| Crystal | Symmetry | Method | Result |
|---|---|---|---|
| MgRh<sub>2</sub>Zn | Fm-3m, No. 225 | PBEsol | electrical resistivity at 300 K 6.7 uOhm cm |
| LiNbFeSn | F-43m, No. 216 | HSE06 | V/N 14.0 Å³ per atom |